Computed values

WC run on AlGeO3(10-10) surface [P-31m], 16.8-Å-thick slab finished: VBM depth below vacuum = 6.60 eV
DFT (LDA) run on As3BiSe6(010) surface [P2_1/m], 5.7-Å-thick slab finished: VBM depth below vacuum = 5.45 eV
DFT-PBEsol run on CaO5Sr4(110) surface [I4/m], 16.9-Å-thick slab finished: VBM depth below vacuum = 3.46 eV
HLE16 run on SSb4Te5 [C2/m], two-dimensional structure, 2-layer-thick film finished: VBM depth below vacuum = 6.04 eV
DFT-r2SCAN run on BaSrNCl [R3m], (11-20) surface, 7.9 Å film finished: VBM depth below vacuum = 2.30 eV
HSE12 run on KNa2P(100) surface [Pmmn], 19.6-Å-thick slab finished: VBM depth below vacuum = 3.57 eV
DFT-r2SCAN run on AsIn3SSe2(100) surface [Pmn2_1], 4.1-Å-thick slab finished: VBM depth below vacuum = 5.92 eV
revTPSS run on SnGeSe4, sheet finished: VBM depth below vacuum = 5.94 eV
DFT-r2SCAN run on SnGe4S3Te2 [R3m], (11-20) surface, 4.0 Å film finished: VBM depth below vacuum = 5.11 eV
DFT-r2SCAN run on BaCuSF, (100) film, about 8 Å thick, with Br for the outermost F finished: VBM depth below vacuum = 4.78 eV
TASK run on Pb3SSe2(010) surface [P2_1/m], 6.4-Å-thick slab finished: VBM depth below vacuum = 4.57 eV
vdW-DF2 run on S7SeSn2Zr2 [Pm], two-dimensional structure, 1L nanosheet (remark: doubtful) finished: VBM depth below vacuum = 6.80 eV
SCAN run on hafnium disulfide, two-dimensional structure finished: VBM depth below vacuum = 6.73 eV
MS0 run on Ga2SSe, two-dimensional structure finished: VBM depth below vacuum = 6.17 eV
DFT-r2SCAN run on Cu2GeSSe2(100) surface [Cmc2_1], 17.3-Å-thick slab finished: VBM depth below vacuum = 4.93 eV
DFT-HSE06 run on Hg3Zn2SeTe4 [Imm2], (010) surface, 4.4 Å film finished: VBM depth below vacuum = 5.44 eV
DFT-HSE06 run on digallium pentatelluride, two-dimensional structure finished: VBM depth below vacuum = 5.33 eV
DFT-PBEsol run on KLi2As [Pmmn], (100) surface, 8.9 Å film finished: VBM depth below vacuum = 3.53 eV
DFT-PBEsol run on N2ScTa(11-20) surface [P6_3/mmc], 6.1-Å-thick slab finished: VBM depth below vacuum = 3.53 eV
HISS+SOC run on TlGeF2Br [P21/m], sheet, 2 layers finished: VBM depth below vacuum = 6.65 eV
DFT-PBEsol run on cubic double perovskite Cl6Cs2InK(110) surface, 7.7-Å-thick slab finished: VBM depth below vacuum = 6.51 eV
optB88-vdW run on Al2In3N3P2(010) surface [Cm], 3.6-Å-thick slab finished: VBM depth below vacuum = 5.55 eV
rMS-RPBEl run on BaF4H2O2Te(100) surface [Pmn2_1], 4.1-Å-thick slab finished: VBM depth below vacuum = 6.65 eV
DFT-HSE06 run on NaCd4P3 [R-3m], (11-20) surface, 4.3 Å film finished: VBM depth below vacuum = 3.86 eV
HSE12 run on WMo2Se4Te2, Bi substituting for Se (site 2 of 4) in a sheet, 1 in 12 (remark: doubtful) finished: VBM depth below vacuum = 5.87 eV
DFT-PBEsol run on Bi2F12Zn, two-dimensional structure finished: VBM depth below vacuum = 10.50 eV
DFT-r2SCAN run on Al3BNP3 [Cm], (010) surface, 7.0 Å film finished: VBM depth below vacuum = 5.56 eV
DFT-HSE06 run on In4GaAs2Sb3 [I-4m2], (100) surface, 6.7 Å film finished: VBM depth below vacuum = 4.83 eV
DFT-PBEsol run on GdKNaO5Ta(100) surface [P4/nmm], 5.6-Å-thick slab finished: VBM depth below vacuum = 4.80 eV
r²SCAN+D3(BJ) run on Br5Cs2MoO(100) surface [I4mm], 3.7-Å-thick slab finished: VBM depth below vacuum = 5.82 eV
DFT-r2SCAN run on H4NiRb2(100) surface [I4/mmm], 14.6-Å-thick slab finished: VBM depth below vacuum = 3.22 eV
DFT-HSE06 run on RuIr2Cu2Al4 [I-4m2], (100) surface, 4.0 Å film finished: VBM depth below vacuum = 4.48 eV